Calculated properties

Calculations on a free-standing ZrO₂ slab (parent phase: tetragonal P42/nmc, orientation: (100), cation layers: 8) (Miller indices referred to a 3.6 × 3.6 × 5.2 Å cell, 1 H₂O adsorbed per 37 Å² surface cell on each side) with PBEsol on r2SCAN+rVV10 geometries (remark: the same calculation in r2SCAN+rVV10 missed its lab check; it may have no barrier to the lower form; only metastable) yield a surface energy σ (mean of both faces, relative to the crystal and free H2O at 0 K) of 0.68 J/m2.
Calculations on a free-standing Hf₀.₅Zr₀.₅O₂ slab (parent phase: tetragonal P42/nmc, orientation: (112), cation layers: 8) (orientation given in the axes of a 3.6 × 3.6 × 5.2 Å cell, Hf planes alternating with Zr planes, 1 H₂O per surface, in-plane cell area 37 Å²) with LDA on r2SCAN+rVV10 geometries (remark: the same calculation in r2SCAN+rVV10 missed its lab check; it may have no barrier to the lower form; only metastable) yield a surface energy σ (mean of both faces, relative to the crystal and free H2O at 0 K) of 0.74 J/m2.
With PBEsol on r2SCAN+rVV10 geometries, we obtain for a free-standing (211) slab of antipolar orthorhombic (Pbca) HfO₂ with 5 cation layers (Miller indices referred to a 10.0 × 5.2 × 5.0 Å cell, clean surface) (remark: not checked against measurements) a surface energy σ (mean of both faces) of 1.30 J/m2, an energy above the bulk monoclinic (P21/c) polymorph of 404.7 meV per cation, an energy of the parent bulk crystal relative to the bulk monoclinic (P21/c) phase of 42.3 meV per cation and an absolute electrostatic potential energy difference between the vacuum regions on either side of the slab of 0.00 eV.